Simulation summary

Calculations on trigonal BaSi2 (space group P-3m1) with linear response in PBEsol yield an electron-phonon coupling parameter λ$_{el}$-ph of 0.40.
Experimentally, Na2O2 (hexagonal, P-62m) has a density of 2.6 g/cm³. Calculations on tetragonal sodium peroxide (space group P4$_2$/mnm, #136) with r2SCAN+rVV10 yield a ρ of 2.07 g/cm^3 and a cohesion energy of 3.13 eV/atom.
With r2SCAN, we obtain for Rh6BeAs4 (space group P-6m2) a heat of formation of -0.47 eV/atom.
Calculations on trigonal Au$_3$ScCl$_6$ (space group P-31c, #163) with HSE06 yield a computed direct gap E$_g$^dir of 2.61 eV and a computed E$_g$^SOC of 2.36 eV.
With Boltzmann equation in PET-MAD (on a structure that the potential relaxed and DFT didn't), we obtain for monoclinic YAl$_3$O$_6$ (space group C2/m, #12) (temperature: 600) a mean free path above which phonons carry half of the heat at 600 K (Boltzmann transport, machine-learned potential) of 4.9 nm.
Calculations on Ca2IrH5 (space group I4mm) with r2SCAN with independent particles and r2SCAN's gap yield an IPA optical dielectric constant of 6.30 and a polarization anisotropy of the absorption onset of 0.28 eV.
With r2SCAN+rVV10, we obtain for orthorhombic NaTa$_2$O$_4$N (space group Cmmm, #65) a computed band gap of 1.94 eV.
Experimentally, InF3 (R-3c) has a refractive index of 1.453 (at 589 nm, only one index listed). Calculations on rhombohedral indium fluoride (space group R-3c, #167) with r2SCAN, of the electrons alone, at long wavelengths yield a RI of 1.493 and a double refraction of 0.016.
Calculations on LiLaC (space group P42/mmc) with r2SCAN yield a heat of formation of 0.01 eV/atom.
Calculations on monoclinic K$_2$SbAsSe$_4$ (space group C2, #5) (start: r²SCAN) with G0W0 from r2SCAN yield a lowest direct r2SCAN+G0W0 bandgap of 2.42 eV and a G₀W₀/r²SCAN gap difference E$_g$(direct) − E$_g$(fundamental) of 0.13 eV.
Calculations on trigonal CoB$_2$N$_2$ (space group P3m1, #156) with r2SCAN yield a mean atomic volume of 7.0 Å^3/atom.
With phonons alone in PBEsol, at 300 K, we obtain for tetragonal HfNi$_2$Si$_2$ (space group I4/mmm, #139) an electronic mean free path ℓ at T = 300 K of 8.8 nm.
With r2SCAN, we obtain for hexagonal ScZr$_2$C (space group P6$_3$/mmc, #194) a heat of formation of -0.52 eV/atom.
Calculations on trigonal CaBe$_2$N$_2$ (space group P-3m1, #164) with r2SCAN yield a net magnetization of 0.00 μ_B/atom.
With r2SCAN, of the electrons alone, at long wavelengths, we obtain for monoclinic CsGeF$_3$ (space group P2$_1$/m, #11) a RI of 1.523 and a double refraction of 0.070.
With r2SCAN, we obtain for cubic Ta$_2$WFe (space group Fm-3m, #225) (remark: the magnetic order is undecided) a net magnetization of 0.00 μ_B/atom.
Calculations on tetragonal tristrontium silicate (space group P4/ncc, #130) with r2SCAN yield a net magnetization of 0.00 μ_B/atom.
Calculations on ZnAl2S4 (space group Fd-3m) with r2SCAN yield an electron DOS mass of 0.90 mₑ, an electron effective mass in the lightest direction of 0.44 mₑ, a largest principal value of the conduction-band effective mass tensor of 0.44 mₑ, an energy of the next band above the CBM at the same k-point, relative to the CBM of 0.00 eV, a m*$_{DOS}$,h of 5.65 mₑ and a minimum eigenvalue of the hole effective-mass tensor of 0.75 mₑ.
With PBEsol, we obtain for hexagonal Li$_2$Th(CN$_2$)$_3$ (space group P6$_3$22, #182) a mean atomic volume of 12.7 Å^3/atom.
With r2SCAN, we obtain for CsCl-type LaCd (NM calculation) a heat of formation of -0.37 eV/atom.
With Boltzmann equation in PET-MAD, on a structure that the potential relaxed and DFT didn't, we obtain for orthorhombic NaLiCaCl$_4$ (space group Imma, #74) (temperature: 300) a relative weight of the Wigner coherence term in κ$_{lat}$ at 300 K (BTE with an ML interatomic potential) of 10 %, a 4ph share of the total scattering rate of heat-carrying phonons at 300 K (phonon BTE with an ML potential) of 13 % and a mean free path above which phonons carry half of the heat at 300 K (Boltzmann transport, machine-learned potential) of 21.9 nm.
In experiments on Li2GeO3 (Cmc21), the refractive index is 1.7 (at 589 nm). With r2SCAN, of the electrons alone, at long wavelengths, we obtain for Li2GeO3 (space group P61) a RI of 1.694 and a double refraction of 0.038.
With r2SCAN, we obtain for KIn5S8 (space group C2/m) a ρ of 4.30 g/cm^3, an energy above the lowest-energy combination of other phases of -2 meV atom⁻¹ and a cohesion energy of 3.49 eV/atom.
Calculations on orthorhombic tantalum oxytrifluoride (space group Imm2, #44) with r2SCAN+rVV10 yield a ρ of 6.69 g/cm^3 and an energy above the lowest-energy combination of other phases of 55 meV atom⁻¹.